Calculated properties

With r²SCAN+rVV10, we obtain for polar orthorhombic (Pca21) HfO2 with Ca on 3.12% of the cation sites and Nb on 6.25% of the cation sites (stress-free, one quasi-random Hf29Nb2CaO64 cell, single domain, axis 1 the long one and 3 along the polarization as counted from fluorite) (remark: not checked against measurements) a piezoelectric strain coefficient d33 of -2.0 pm/V, a piezoelectric strain coefficient d31 of -3.0 pm/V, a piezoelectric strain coefficient d32 of -1.9 pm/V, a piezoelectric strain coefficient d15 of -2.4 pm/V, a piezoelectric strain coefficient d24 of 7.3 pm/V and a d33,f (clamped film, along c) of -3.50 pm/V.
Calculations on the Lu vacancy on Al/Lu-terminated C15 Al2Lu(110) (ideal cut, lowest-energy termination) with RPBE (remark: not checked against measurements; this ideal face wouldn't be stable in equilibrium) yield an effective formation energy, measured from the perfectly stoichiometric bulk crystal at 300 °C of 0.42 eV.